Q: What does r²SCAN give for Mo2 Si4 Ta1 Ti1 (Pmm2) (under uniaxial strain of +3% in the [010] direction)?
A: The cell length a is 3.072 Å, the cell length b is 8.204 Å, the unit cell dimension c is 4.750 Å, the density ρ is 7.394 g cm⁻³, the avg. NN distance rNN is 2.619 Å and the shortest bond length from Si to its first coordination sphere is 2.584 Å.

Task: estimate the r²SCAN result for Ga1 I3 Na2 (Immm).
Answer: cell length a 4.603 Å, cell length b 6.519 Å, unit cell dimension c 13.86 Å, density ρ 3.963 g cm⁻³ and avg. NN distance rNN 3.236 Å

Task: estimate the r²SCAN result for Mo7 Ta1 (Im3̄m).
Answer: cell length a 6.334 Å, density ρ 11.14 g cm⁻³ and avg. NN distance rNN 2.743 Å

Task: estimate the r²SCAN result for Ag1 I6 Li1 Pb2 (R3) (P = 4 GPa).
Answer: cell length a 7.557 Å, unit cell dimension c 20.21 Å, density ρ 6.434 g cm⁻³, avg. NN distance rNN 2.920 Å, shortest bond length from I to its first coordination sphere 2.836 Å and longest I–neighbour distance in the first coordination sphere 3.187 Å

Task: estimate the r²SCAN result for ordered Cd₀.₂₅Hg₀.₅Zn₀.₂₅Te (Cm).
Answer: cell length a 15.15 Å, cell length b 4.556 Å, unit cell dimension c 7.900 Å, density ρ 6.737 g cm⁻³, avg. NN distance rNN 2.745 Å and ∠(a, c) of the conventional cell 99.89 degrees

Task: estimate the r²SCAN result for Hf1 O8 Sn3 (P4̄m2) (under uniaxial strain of -1.5% in the [001] direction).
Answer: cell length a 3.998 Å, unit cell dimension c 10.26 Å, density ρ 6.712 g cm⁻³, avg. NN distance rNN 2.055 Å, shortest bond length from Hf to its first coordination sphere 2.066 Å and longest Hf–neighbour distance in the first coordination sphere 2.124 Å

Q: What does r²SCAN give for Rb2YSbTe4 (P2/m)?
A: The cell length a is 7.878 Å, the cell length b is 4.520 Å, the unit cell dimension c is 8.870 Å, the density ρ is 4.903 g cm⁻³, the avg. NN distance rNN is 3.246 Å and the ∠(a, c) of the conventional cell is 107.0 degrees.

Task: estimate the GGA-PBEsol result for Co1 Pr1 Si1 (P4/nmm).
Answer: cell length a 3.942 Å, unit cell dimension c 6.746 Å, density ρ 7.219 g cm⁻³ and avg. NN distance rNN 2.521 Å
As measured, it has a = 4.035, c = 6.934 Å (PbFCl type).

Q: What does rVV10 give for 1T-niobium diselenide (P = 2 GPa)?
A: The cell length a is 3.492 Å, the unit cell dimension c is 6.176 Å, the density ρ is 6.386 g cm⁻³, the avg. NN distance rNN is 2.630 Å, the shortest bond length from Nb to its first coordination sphere is 2.630 Å and the longest Nb–neighbour distance in the first coordination sphere is 2.630 Å.
Experimentally, NbSe2 (CdI2 type, P-3m1) at ambient pressure has a = 3.53, c = 6.29 Å (listed with 1050 C). Experimentally, NbSe2 (P63/mmc) at ambient pressure has a density of 6.3 g/cm³.

Q: What does r²SCAN give for Al1 Ir1 Mo1 (Imma)?
A: The cell length a is 4.599 Å, the cell length b is 5.106 Å, the unit cell dimension c is 7.487 Å, the density ρ is 11.91 g cm⁻³ and the avg. NN distance rNN is 2.495 Å.

Task: estimate the r²SCAN result for Ca1 Cu4 P2 (R3̄m) ((0001) plane strained biaxially by +0.5%).
Answer: cell length a 4.013 Å, unit cell dimension c 22.30 Å, density ρ 5.705 g cm⁻³, avg. NN distance rNN 2.429 Å, shortest bond length from P to its first coordination sphere 2.336 Å and longest P–neighbour distance in the first coordination sphere 2.338 Å

Q: What does r²SCAN give for Al2 La1 Mg1 Pt2 (P3̄m1)?
A: The cell length a is 4.386 Å, the unit cell dimension c is 7.129 Å, the density ρ is 8.491 g cm⁻³ and the avg. NN distance rNN is 2.714 Å.